First-principles data

| Formula | Symmetry | Functional | Remark | ΔE_mix vs. P3̄m1 Sn₂Sb₂STe₄ and P3̄m1 Sn₂As₂STe₄ [meV/atom] |
|---|---|---|---|---|
| Sn₄Sb₃AsS₂Te₈ | Cm | HSE06 | doubtful: it includes the strain energy of another functional's geometry | 2.244 |
| Sn₄SbAs₃S₂Te₈ | Cm | rev-vdW-DF2 | - | 2.853 |